Simulation summary

formula, system, method, mean length of the bonds involved in the stretch [angstrom], Cartesian interatomic force constant along the bond [eV/Å²]
α-cristobalite SiO2(101) with 4.9 single silanols per nm², "band of the O-H stretch of OH bonded to Si (one mode per cell) at the reacting site before the step O-SiMe3* + AlMe3 → O-AlMe2* + SiMe4 (earlier: SiMe3(NMe2) binds at O-H and loses NMe2 as HNMe2), 1.6 nm² cell", r2SCAN+rVV10, 0.963, 48.9